Simulation summary

Formula; Symmetry; Case; Functional; Result
ordered Hg0.5Zn0.5S; I-42d, no. 122; bands: hse06, direction: fastest, kelvin: 300, field: 100, length: 50; ensemble Monte Carlo (on r²SCAN's valleys corrected by HSE06); "average electron transit velocity for the first 50 nm traveled in a 100 kV/cm field 2.73 10⁷ cm/s; longitudinal electron mobility (∥ E, Monte Carlo) 550 cm²/Vs"
ordered Sr0.25Ca0.75AlSi; P-6m2, no. 187; -; r2SCAN meta-GGA; "shear modulus μ 43 GPa; elastic modulus (E) 104 GPa"
SrPtH3 (001); C2/c, no. 15; -; r²SCAN+rVV10; ionization energy 4.50 eV
K2ZnV2O7; P-421m, no. 113; temperature: 300; r²SCAN+U; "lattice thermal conductivity along the most conductive direction at 300 K (BTE, r2SCAN+U) 1.18 W/m·K; orientation-averaged κ_ph at 300 K with all elements monoisotopic (Boltzmann transport, r2SCAN with a Hubbard U correction) 1.00 W/m·K; four-phonon contribution to the total scattering rate of heat-carrying phonons at 300 K (BTE, r2SCAN+U) 22.2 %; phonon mean free path at 50% cumulative lattice thermal conductivity at 300 K (BTE, r2SCAN+U) 9.6 nm; BTE-calculated LTC along the a axis at 300 K using r2SCAN+U 1.18 W/m·K; b-axis lattice thermal conductivity κ_l at T = 300 K from Boltzmann transport theory at the r²SCAN+U level 1.18 W/m·K"
PaRuGe; Cmcm, no. 63; -; r2SCAN meta-GGA; total magnetic moment per atom 0.00 μB per atom
BiCu2O4; I41/a, no. 88; gap: HSE06; Meep, on r²SCAN+U with the gap of HSE06; "best focus (BF) difference between two pitches on the photomask 10.8 nm; dense-line contrast of the mask 100 %"
Nb3S2; I4/mmm, no. 139; -; rev-vdW-DF2; E_f -0.81 eV/atom
Cs3AsTe3; P21/m; (100) surface; r²SCAN+rVV10; surface energy per unit area 0.21 J/m2